HSE06 run on magnesium mercury zinc telluride (Mg3HgZn4Te8) (space group P3m1), neutral Zn_Mg (site 2 of 3), 48-atom supercell, referenced to the pure elements (remark: doubtful: it includes the strain energy of another functional's geometry) finished: energy of formation = 0.81 eV
GAM run on Co-Al compound CoAl5 (space group P3m1), neutral N_i, 48-atom simulation cell, Co-rich chemical potentials (remark: doubtful: it includes the strain energy of another functional's geometry) finished: energy of formation = 1.24 eV
SevenNet-0 (machine-learned potential) run on HfZrGe2As2 (space group P4mm), neutral As vacancy (5-fold site), 24-atom cell, from the pure elements finished: energy of formation = 1.99 eV
r²SCAN+D3(BJ)+SOC run on Pt-Pd-Sn compound Pt6PdSn (space group P4/mmm), neutral Sn_Pd, 32-atom supercell, referenced to the pure elements (remark: doubtful) finished: energy of formation = -1.06 eV
PBEsol run on In2AlAsSb2 (space group I-4m2), neutral In_i, 30-atom supercell, referenced to the pure elements finished: energy of formation = 1.75 eV
PBEsol run on Mg-Nb-Rh-In compound Mg2NbRh4In (space group P4/mmm), neutral Va_Nb, 32-atom supercell, referenced to the pure elements finished: energy of formation = 3.42 eV
PBEsol run on U-Pd-Cu compound UPdCu4 (space group F-43m), neutral Va_Pd, 24-atom supercell, referenced to the pure elements finished: energy of formation = 3.00 eV
r²SCAN run on In3Al3P4Sb2 (space group P1), neutral Va_P (site 2 of 4), 24-atom supercell, referenced to the pure elements finished: energy of formation = 3.48 eV
PET-OMAD-S (machine-learned potential) run on Ba-Sr-Cu compound Ba2Sr2Cu (space group P4/mmm), neutral Va_Ba (12-fold site), 30-atom supercell, referenced to the pure elements finished: energy of formation = 0.58 eV
MACE-MPA-0 (machine-learned potential) run on Sr-Mg-La-In compound SrMgLaIn (space group F-43m), neutral Mg_La, 32-atom supercell, referenced to the pure elements finished: energy of formation = 0.60 eV
HSE06 run on La2SeSTe4, neutral Va_Se in a sheet, 32-atom supercell, referenced to the pure elements (remark: doubtful: it includes the strain energy of another functional's geometry) finished: energy of formation = 3.96 eV
r²SCAN+D3(BJ) run on Bi5SbSe2Te7 (space group P1), neutral Bi_i, 30-atom supercell, referenced to the pure elements finished: energy of formation = 2.18 eV
PBEsol run on titanium nitride (Ti4N) (space group Cmmm), neutral Va_Ti (14-fold site), 30-atom simulation cell, Ti-rich chemical potentials finished: energy of formation = 3.31 eV
PBEsol run on calcium magnesium copper phosphide (Ca2Mg2CuP3) (space group P6_3/mmc), neutral Va_P (7-fold site), 48-atom supercell, referenced to the pure elements finished: energy of formation = 3.44 eV
LDA run on Cd2OS (space group P3m1), neutral Va_Cd (next to 1 O), 36-atom supercell, referenced to the pure elements (remark: doubtful: it includes the strain energy of another functional's geometry) finished: energy of formation = 3.65 eV
PBEsol run on Si6GeSn5 (space group Cm), neutral Va_Si (site 4 of 6), 36-atom supercell, referenced to the pure elements finished: energy of formation = 0.57 eV
PBEsol run on Fr2AsP2 (space group Fmmm), neutral Va_P, 30-atom supercell, referenced to the pure elements finished: energy of formation = 1.60 eV
HSE06 run on AlB2PAs2 (space group Imm2), neutral Va_As, 30-atom supercell, referenced to the pure elements (remark: doubtful: it includes the strain energy of another functional's geometry) finished: energy of formation = 5.00 eV
rVV10 run on AsNbO4 (space group P-1), neutral Nb-on-As antisite, 36-atom cell, from the pure elements finished: energy of formation = -1.34 eV
rev-vdW-DF2 run on Pd3NiSi4 (space group Pm), neutral Pd vacancy (site 3 of 3), 32-atom cell, from the pure elements (remark: doubtful: it includes the strain energy of another functional's geometry) finished: energy of formation = 1.83 eV
PBEsol run on zirconium tantalum tungsten carbide (ZrTa2WC4) (space group I-4m2), neutral Va_Zr, 32-atom supercell, referenced to the pure elements finished: energy of formation = 4.66 eV
PBEsol run on vanadium boride (VB) (space group Pnma), neutral Va_B, 32-atom simulation cell, V-rich chemical potentials finished: energy of formation = 1.56 eV
rVV10 run on barium niobium titanium oxide (Ba3NbTi2O9) (space group P-3m1), neutral Va_Ba (site 2 of 2), 30-atom supercell, referenced to the pure elements (remark: doubtful: it includes the strain energy of another functional's geometry) finished: energy of formation = 4.53 eV
r²SCAN run on Ti4CrCN4 (space group R-3m), neutral Ti-on-Cr antisite, 40-atom cell, from the pure elements finished: energy of formation = -2.11 eV
r²SCAN run on Nb10Sn7 (space group P-31m), neutral Nb interstitial, 34-atom cell, Sn-rich finished: energy of formation = 0.46 eV
PBEsol run on UBC (space group Cmcm), neutral H_i, 24-atom supercell, referenced to the pure elements finished: energy of formation = 0.05 eV
PBEsol run on Ba3InSb2O9 (space group P-3m1), neutral Sb vacancy, 45-atom cell, from the pure elements finished: energy of formation = 5.75 eV
optB88-vdW run on Zn7SSe6 (space group Imm2), neutral Va_Zn (site 2 of 4), 28-atom supercell, referenced to the pure elements (remark: doubtful: it includes the strain energy of another functional's geometry) finished: energy of formation = 3.36 eV
r²SCAN run on Mg-Bi compound Mg8Bi (space group I4/mmm), neutral Va_Bi, 72-atom simulation cell, Mg-rich chemical potentials finished: energy of formation = 1.38 eV
r²SCAN run on yttrium niobium carbide (Y2Nb2C3) (space group P-1), neutral Va_C (next to 3 Nb and 3 Y), 35-atom supercell, referenced to the pure elements finished: energy of formation = 2.29 eV
PBEsol run on ScZn3GaO6 (space group R3m), neutral Ga-on-Zn antisite (site 3 of 3), 33-atom cell, from the pure elements finished: energy of formation = -0.02 eV
r²SCAN run on Ti-Ta-Co compound Ti3TaCo8 (space group R3m), neutral Va_Co (site 4 of 4), 36-atom supercell, referenced to the pure elements (remark: doubtful) finished: energy of formation = 2.04 eV